Compound & Symmetry & Method & θD from elastic constants [K] & expt. \\
\hline
lead germanide (PbGe9) & #44 & GFN1-xTB (tight binding) & 257.8 & - \\
monoclinic wolframite ScNbO4 & - & DFT (r2SCAN) & 559.9 & - \\
rhombohedral perovskite RbGeI3 & - & DFT-PBEsol & 140.8 & - \\
lithium bismuth oxide (LiBiO3) & #148 & revPBE & 248.5 & - \\
ordered Cd0.25Zn0.75O & #38 & DFT-PBE & 329.9 & - \\
L10 PtZn & - & RPBE & 277.4 & - \\
In3P2As & #119 & PBE+D4 & 268.6 & - \\
Ga3P2Sb & #156 & DFT (r2SCAN) & 362.9 & - \\
bct C & #139 & DFT-PBEsol & 2021 & C (diamond): Debye temperature = 2230 K (calorimetric, from low-temperature T^3 law) \\
L12 Ni3Fe & - & DFT-PBE & 496.5 & Ni3Fe (phase not stated): Debye temperature = 400 K (calorimetric, approximate value, specific heat) \\
ordered Mg0.75Zn0.25O & #221 & SevenNet-l3i5 (machine-learned potential) & 714.8 & - \\
HfZrGe2O8 & #119 & DFT-PBEsol & 540.1 & - \\
bct Si & #139 & PW91 & 554.8 & Si (Fd-3m): Debye temperature = 640 K (bulk value) \\
Ga4P2AsSb & #111 & DFT-PBE & 337.8 & - \\
YInAl2N4 & C2/m & DFT-PBEsol & 671.9 & - \\
In5NP3As & #44 & DFT-PBEsol & 282.3 & - \\